formula & symmetry & method & result \\
\hline
Ni3OF5 & P1 & r2SCAN+U & distance between the nearest nickel and oxygen atoms 1.93 Å; distance between the nearest nickel and fluorine atoms 1.98 Å \\
intermetallic Cr$_{2}$Co$_{3}$Ir$_{3}$ & P-6m2 & DFT (r2SCAN) & absorption cross section per unit volume of a small sphere in water from 400 to 700 nm 8.5 μm²/μm³; absorption cross section per unit volume of a small sphere in water from 700 to 1350 nm 2.7 μm²/μm³ \\
ordered Hg$_{0.25}$Cd$_{0.75}$Cl$_{2}$ & R-3m & r2SCAN+rVV10 & effective mass of holes in the a–b plane 2.3 m_0; m$_{h}$* (∥ c) 1.9 m_0 \\
Cu2IrO6Zn & #1 & r2SCAN+U & distance between the nearest iridium and oxygen atoms 1.85 Å; distance between the nearest copper and oxygen atoms 1.91 Å; distance between the nearest zinc and oxygen atoms 1.93 Å \\
Pd8Zn2In & Immm & DFT (r2SCAN) & 450 nm reflectance 58 %; 550 nm reflectance 60 %; 633 nm reflectance 60 %; 650 nm reflectance 60 % \\
Pd4PtBi & C2/m & DFT (r2SCAN) & stiffness coefficient c$_{11}$ 221 GPa; stiffness coefficient c$_{12}$ 139 GPa; stiffness coefficient c$_{13}$ 132 GPa; stiffness coefficient c$_{22}$ 223 GPa; stiffness coefficient c$_{23}$ 134 GPa; stiffness coefficient c$_{33}$ 239 GPa \\
iron aluminum silicide (Fe$_{2}$AlSi) & Fm-3m & DFT (r2SCAN) & Fe local moment 0.20 μ_B \\
Li$_{14}$P$_{2}$O$_{3}$N$_{6}$ & P-3 & DFT (r2SCAN) & ⟨V$_{Bader}$⟩(Li) 3.0 Å³; ⟨V$_{Bader}$⟩(P) 3.8 Å³; ⟨V$_{Bader}$⟩(O) 17.3 Å³; ⟨V$_{Bader}$⟩(N) 19.5 Å³ \\
CaLaS2 & P4/mmm & DFT (r2SCAN) & interband ε$_{2}$ at 3 eV 0.64; interband ε$_{2}$ at 5 eV 4.0 \\
potassium sodium mercury arsenide (K$_{2}$Na$_{2}$HgAs$_{2}$) & R-3m & r2SCAN + SOC & spin-orbit-induced spin splitting in the valence band 0.00 meV; k-linear spin-splitting coefficient of the valence band 0.00 eV Å; conduction-band spin splitting 0.00 meV; k-linear conduction-band spin-splitting coefficient 0.00 eV Å \\
intermetallic Mg$_{2}$Zn$_{2}$Ga$_{7}$ & C2/m & DFT (r2SCAN) & number of electrons in occupied 3d states per Zn atom 10; centre of gravity of the occupied Zn 3d states with respect to the Fermi energy -7.87 eV; number of electrons in occupied 4s states per Ga atom 1.2; centre of gravity of the occupied Ga 4s states with respect to the Fermi energy -5.98 eV; number of electrons in occupied 4p states per Ga atom 2.3; centre of gravity of the occupied Ga 4p states with respect to the Fermi energy -3.76 eV \\
barium lutetium platinum oxide (Ba$_{4}$LuPt$_{3}$O$_{12}$) & C2/m & DFT (r2SCAN) & saturation magnetic polarisation J$_{s}$ 0.038 T; electron spin polarisation at ε$_{F}$ -68 % \\
intermetallic La$_{2}$Ni$_{9}$In & Cmmm & DFT (r2SCAN) & La 5d partial density of states at the Fermi level per eV per La atom 0.36; La 4f partial density of states at the Fermi level per eV per La atom 0.046; Ni 3d partial density of states at the Fermi level per eV per Ni atom 0.74; In 5s partial density of states at the Fermi level per eV per In atom 0.043; In 5p partial density of states at the Fermi level per eV per In atom 0.39 \\
Tl2Ni2O5 & P4/mmm & r2SCAN+U & Tl 6s partial density of states at the Fermi level per eV per Tl atom 0.26; Tl 6p partial density of states at the Fermi level per eV per Tl atom 0.031; Ni 3d partial density of states at the Fermi level per eV per Ni atom 0.20; O 2p partial density of states at the Fermi level per eV per O atom 0.31 \\
Ti$_{3}$NiIr$_{2}$InAl$_{2}$ & Amm2 & DFT (r2SCAN) & interband ε$_{2}$ at 3 eV 19; interband ε$_{2}$ at 5 eV 10 \\
lithium barium neptunium fluoride (LiBaNpF$_{8}$) & P1 & r2SCAN+U & spin splitting between the valence band edges 0.93 eV; fully spin-polarised energy range at the bottom of the conduction band 1.03 eV \\